Simulation summary

When Ba2Ca2Au4As3P (Cm) is calculated with hybrid DFT (HSE06), the mixing energy relative to BaCaAu2As2 and BaCaAu2P2 in the P-3m1 structure is 2.145 meV per atom.